interfacial Si dangling bond (O₂Si back-bonds) at the Si(001)/SiO2 interface, structural model 2, 0.9 Å into the amorphous SiO2 from interface 1, total charge 0, reaction: Si-H + HCl → Si-Cl + H2 by r2SCAN meta-GGA (remark: one path at one site in one model; not checked against measurements) → E_a,fwd 1.44 eV, back-reaction barrier, E_b,rev 1.39 eV, ΔE = E_final − E_initial 0.05 eV